According to r2SCAN+D3(BJ), C10H4Cl2N2S (P-1) (at 3 GPa) (remark: doubtful) has an electron effective mass of 1.64 m_e.
At the QSGW level, K2O (P42/mnm) shows a computed band gap of 3.77 eV.
According to HSE06+D3, C4O2Se4 (P21/c) has a volume of 20.4 Å³/atom.
According to DFT (PBEsol), Sr2CrTaO6 (P4/mbm) (in the ferromagnetic phase) has a formation energy of -2.88 eV/atom.
At the SevenNet-0 (machine-learned potential) level, UAgGa (P63/mmc) shows a formation energy of -0.05 eV/atom.
According to rSCAN, CaSn2Se3 (P-3m1) has a formation energy of -1.01 eV/atom.
According to DFT (PBEsol), Co2Pd2Cu (I4mm) (remark: without LO-TO splitting) has a highest zone-center phonon of 276 cm-1.
At the r2SCAN+D3(BJ) level, BaP2O4H4 (Ccce) (-0.5% strain applied along the [001] axis) shows a hole mass (harmonic mean over directions) of 1.514 m_e.
At the MVS level, HfZrTaO6 (I4mm) shows a density of states within about 0.4 eV of the Fermi level of 0.420 states/eV per atom.
According to MEAM (force field), Mn4Fe3Ni (I4/mmm) has a volume of 11.9 Å³/atom.
At the DFT (PBEsol) level, Au2HgSiS3Se (Cm) shows a shear modulus (Hill average) of 7.01 GPa, a Young's modulus (Hill average) of 19.63 GPa, a Poisson's ratio (Hill average) of 0.399, a longitudinal speed of sound in a polycrystal of 2.366 km/s, a transverse speed of sound in a polycrystal of 0.969 km/s and an elastic Debye temperature of 116.3 K.
At the PBEsol+DMFT level, MnFeCo4Ga2 (R-3m) (ordered, space group R-3m, 50% unlike pairs) shows a largest lasting moment of a d shell in the paramagnet of 3.401 μB and a largest instantaneous moment of a d shell of 3.594 μB.
At the MVS level, ZrTaMo4 (Cmmm) (under +2.4% shear between [010] and [001]) shows a density of states within about 0.2 eV of the Fermi level of 0.513 states/eV per atom.
According to HSE06 hybrid DFT, CoNi4 (I4/mmm) (using the RhNi4 cell parameters) has a magnetic moment of 1.08 μB/atom.
At the SG4 level, NiHgC6N6 (Fm-3m) shows an elastic constant C44 of 4.12 GPa, a Poisson's ratio (Hill average) of 0.440, a longitudinal speed of sound in a polycrystal of 5.000 km/s, a transverse speed of sound in a polycrystal of 1.639 km/s and an elastic Debye temperature of 197.6 K.
At the BEEF-vdW level, ScCu2Zn (P4/mmm) shows a lowest optical phonon at the zone centre (negative if imaginary) of 127.8 cm⁻¹.